DFT results

crystal	space group	case	theory	volume [Å³/atom]
rhombohedral Sc₂In₂BN₅	R3m, rhombohedral	under an applied pressure of 20 GPa	GGA-PBEsol	9.8
B5AlN4P2	R3	-0.5% biaxial strain in the (0001) plane	PET-MAD-S 1.6 (machine-learned potential)	8.9